First-principles data

Cl* on H-precovered, Co/Si-terminated CoSi(100) (15.4 H/nm²), surface cell area 1.17 nm² by RPBE//rev-vdW-DF2 (remark: the same calculation in rev-vdW-DF2 missed its lab check on clean surfaces) → adsorption energy ΔE_ads (exothermic negative) -2.40 eV, E_ads − E_ads(clean surface), positive if weaker 0.61 eV
Al(C2H5)3/Al3Ti(110) (Al termination, CH3CH(CH3)O precoverage 2.9 nm⁻²), surface cell area 1.4 nm² by r2SCAN+rVV10//rev-vdW-DF2 (remark: the same calculation in rev-vdW-DF2 missed its lab check on clean surfaces; an adsorbed state may be short-lived) → adsorption energy ΔE_ads (exothermic negative) -1.03 eV